Calculated properties

PET-MAD-S 1.6 (machine-learned potential) predicts that Sn2Zn3SeTe4 (Cm) (remark: without LO-TO splitting) has a highest zone-center phonon frequency of 252 cm⁻¹.

DFT (LDA) predicts that InGaSSe (P3m1) (+3.6% biaxial strain in the (0001) plane) has a lowest optical phonon at the zone centre (negative if imaginary) of 20.89 cm⁻¹.

As measured, SiC (cubic, F-43m) has a smallest direct gap of 6.0 eV (300 K). DFT-PBEsol predicts that 4H-SiC (P63mc) has a calculated smallest direct gap of 3.235 eV.

DFT (LDA) gives MnFe2Co (P2/m) (-2% biaxial strain in the (001) plane) a density of states within about 0.2 eV of the Fermi level of 1.608 states/eV per atom, a spin polarisation near the Fermi level of 9.36 % and a largest spin moment on one atom of 2.095 μB.

SevenNet-l3i5 (machine-learned potential) gives HfZrAlN3 (P3m1) an elastic constant C44 of 104.8 GPa, a Poisson's ratio (Hill average) of 0.325, a longitudinal speed of sound in a polycrystal of 6.842 km/s, a transverse speed of sound in a polycrystal of 3.486 km/s and an elastic Debye temperature of 524.2 K.

DFT-r2SCAN predicts that Ag3MnI6O18 (P-1) has a largest spin moment on one atom of 3.790 μB.

PBE+D3(BJ) gives Sc2Bi2As3Br3 (C2/m) a mean distance from the Br site to its first shell of neighbours of 3.059 Å.

DFT (LDA) predicts that a 2D form of ordered W0.5Mo0.5Se2 (ε_biax = +2% in plane) has an ionization potential of 5.44 eV.